Computed values

amorphous In-Ga-Zn-O (In:Ga:Zn = 2:3:1), In atom (bonded to 5 O at 2.04 to 2.20 Å), no defects, quench #1 by r²SCAN (remark: such values missed their lab check, which had only other elements; a learned potential made the glass) => nuclear quadrupole interaction constant C_Q(¹¹⁵In) 260 MHz, electric-field-gradient (EFG) asymmetry η 0.72
In-Zn-O in the amorphous phase (In:Zn at. ratio 5:1), In atom (bonded to 6 O at 2.11 to 2.29 Å), no defects, quench #2 by LAK on r2SCAN geometries (remark: such values missed their lab check, which had only other elements; a learned potential made the glass) => nuclear quadrupole interaction constant C_Q(¹¹⁵In) -142 MHz
amorphous In-Ga-Zn-O (In:Ga:Zn = 4:2:3), In atom (bonded to 6 O; 3.78 Å from the defect) at interstitial H (charge -1; as H on metal; nearest metals Zn at 1.7 Å, In at 2.0 Å, Ga at 2.5 Å, Zn at 3.0 Å and In at 3.1 Å) by r²SCAN (remark: such values missed their lab check, which had only other elements; a learned potential made the glass; usually not the lowest form at this charge; includes a lasting rearrangement of the glass) => nuclear quadrupole interaction constant C_Q(¹¹⁵In) 167 MHz, electric-field-gradient (EFG) asymmetry η 0.56
amorphous InGaZnO4 (a-InGaZnO4), In atom (bonded to 4 O; to 5 O without the defect; 2.78 Å from the defect) at an O vacancy holding one H (charge +1; as H on metal; the missing O was bonded to 2 In, 1 Ga and 1 Zn; nearest metals In at 2.0 Å, Zn at 2.1 Å, Ga at 2.2 Å, In at 2.8 Å and Zn at 3.2 Å) by r²SCAN (remark: such values missed their lab check, which had only other elements; a learned potential made the glass; the sign means little, as η is near 1) => nuclear quadrupole interaction constant C_Q(¹¹⁵In) 237 MHz, electric-field-gradient (EFG) asymmetry η 0.93
amorphous In-Ga-Zn-O (In:Ga:Zn = 3:1:2), In atom (bonded to 5 O; 3.99 Å from the defect) at interstitial H (charge -1; as a hydroxyl; nearest metals In at 2.7 Å, In at 2.8 Å, In at 2.8 Å, Ga at 2.9 Å and Zn at 3.3 Å) by HSE06 on r2SCAN geometries (remark: such values missed their lab check, which had only other elements; a learned potential made the glass; it may ionize in a larger cell; metals trap two of the electrons, and in HSE06 such forms are almost never as stable as charge +1) => nuclear quadrupole interaction constant C_Q(¹¹⁵In) 307 MHz
In-Zn-O in the amorphous phase (In:Zn at. ratio 2:1), In atom (bonded to 6 O; 3.60 Å from the defect) at interstitial H (charge -1; as H on metal; nearest metals Zn at 1.7 Å, In at 2.0 Å, Zn at 2.7 Å, In at 2.8 Å and In at 3.2 Å) by LAK on r2SCAN geometries (remark: such values missed their lab check, which had only other elements; a learned potential made the glass; usually not the lowest form at this charge) => nuclear quadrupole interaction constant C_Q(¹¹⁵In) -166 MHz
In-Zn-O in the amorphous phase (In:Zn at. ratio 1:3), In atom (bonded to 6 O; 3.43 Å from the defect) at interstitial H (charge -1; as H on metal; nearest metals Zn at 1.8 Å, Zn at 1.9 Å, In at 2.1 Å, Zn at 2.9 Å and Zn at 3.0 Å) by LAK on r2SCAN geometries (remark: such values missed their lab check, which had only other elements; a learned potential made the glass; usually not the lowest form at this charge; the sign means little, as η is near 1) => nuclear quadrupole interaction constant C_Q(¹¹⁵In) 162 MHz
amorphous In-Ga-Zn oxide (In:Ga:Zn = 2:1:2), In atom (bonded to 5 O at 2.10 to 2.25 Å), defect-free, quenched sample 1 by HSE06 on r2SCAN geometries (remark: such values missed their lab check, which had only other elements; a learned potential made the glass) => nuclear quadrupole interaction constant C_Q(¹¹⁵In) 202 MHz
amorphous In-Ga-Zn-O (In:Ga:Zn = 4:1:1), In atom (bonded to 5 O; 3.35 Å from the defect) at interstitial H (charge -1; as a hydroxyl; nearest metals In at 2.3 Å, Zn at 2.4 Å, In at 2.6 Å, In at 2.7 Å and In at 3.4 Å) by r²SCAN (remark: such values missed their lab check, which had only other elements; a learned potential made the glass; it may ionize in a larger cell; metals trap two of the electrons, and in HSE06 such forms are almost never as stable as charge +1; includes a lasting rearrangement of the glass) => nuclear quadrupole interaction constant C_Q(¹¹⁵In) 434 MHz, electric-field-gradient (EFG) asymmetry η 0.18
amorphous In-Ga-Zn oxide (In:Ga:Zn = 1:1:4), In atom (bonded to 5 O; 3.67 Å from the defect) at an O vacancy (charge +2; the missing O was bonded to 1 In and 3 Zn; nearest metals Zn at 2.4 Å, Zn at 2.4 Å, Zn at 2.4 Å, In at 2.6 Å and Zn at 3.1 Å) by LAK on r2SCAN geometries (remark: such values missed their lab check, which had only other elements; a learned potential made the glass; includes a lasting rearrangement of the glass) => nuclear quadrupole interaction constant C_Q(¹¹⁵In) 197 MHz
amorphous In-Ga-Zn-O (In:Ga:Zn = 3:1:1), In atom (bonded to 6 O; 3.39 Å from the defect) at an O vacancy (charge 0; the missing O was bonded to 1 In and 2 Ga; nearest metals Ga at 1.6 Å, In at 1.7 Å, Ga at 2.4 Å, Zn at 2.6 Å and In at 3.4 Å) by LAK on r2SCAN geometries (remark: such values missed their lab check, which had only other elements; a learned potential made the glass) => nuclear quadrupole interaction constant C_Q(¹¹⁵In) 167 MHz
amorphous In-Ga oxide (In:Ga = 1:2), In atom (bonded to 5 O; 3.88 Å from the defect) at an O vacancy holding one H (charge +1; as H on metal; the missing O was bonded to 4 Ga; nearest metals Ga at 1.8 Å, Ga at 2.0 Å, Ga at 2.2 Å, Ga at 2.2 Å and Ga at 3.3 Å) by LAK on r2SCAN geometries (remark: such values missed their lab check, which had only other elements; a learned potential made the glass) => nuclear quadrupole interaction constant C_Q(¹¹⁵In) -243 MHz